First-principles data

formula & symmetry & system & theory & remark & result & lab value \\
\hline
BiOI & Pnma & - & PBE+D3(BJ) & - & calculated band gap 2.01 eV & BiOI (P4/nmm): band gap = 1.77 eV \\
Ag$_{2}$VNbO$_{6}$ & R3 & - & PET-OMat-S (machine-learned potential) & - & wavenumber of the lowest-lying optical phonon at the Brillouin zone centre (negative if imaginary) 67.77 cm⁻¹ & - \\
BiSbS$_{3}$ & C2 & - & DFT-LDA & - & calculated E$_{g}$ (direct) 1.488 eV & - \\
NbP & I4$_{1}$md & - & MACE-MPA-0 (machine-learned potential) & - & atomic volume 15.5 Å³ per atom & - \\
CuAu-ordered Ga$_{0.5}$Al$_{0.5}$N & - & +1% (001) biaxial strain & SCAN & - & atomic volume 11.1 Å³ per atom & - \\
Sr2ZrPbO6 & P4/mmm & - & GGA-PBE & without LO-TO splitting & ω$_{max}$(Γ) 717 cm⁻¹ & - \\
Li$_{2}$HfCoP$_{2}$ & P$\bar{4}$m2 & - & PET-OMat-S (machine-learned potential) & - & single-crystal elastic constant C44 23.76 GPa & - \\
La$_{2}$FeScO$_{6}$ & P4/mmm & - & GGA-PBEsol & - & atomic volume 12.0 Å³ per atom & - \\